- Hf$_8$BC$_3$N$_4$ (R-3m, #166): PBEsol total magnetic moment per atom 0.00 Bohr magnetons per atom
- VMnCuO$_4$ (Cmcm, #63): r2SCAN heat of formation -1.99 eV/atom